compound & space group & functional & formation energy [eV per atom] & lab value \\
\hline
RuAsP & P2/m & r²SCAN+rVV10 & -0.5 & - \\
Ag$_2$HgSiTe$_2$Se$_2$ & C2 & HSEsol & -0.3 & - \\
Mg$_3$Al$_2$N$_4$ & C2/c & r²SCAN & -1.1 & - \\
TbScTe & P4/nmm & GGA-PBEsol & -1.0 & - \\
BiSc$_3$Te$_2$ & Immm & r²SCAN & -1.1 & - \\
ScTaC & P-3m1 & GGA-PBEsol & -0.6 & - \\
chalcopyrite CdSiAs2 & I-42d & r²SCAN+rVV10 & -0.2 & formation enthalpy = -74.5 kJ/mol, or -0.193 eV/atom \\
Mn$_5$O$_8$ & C2/m & r²SCAN & -2.1 & - \\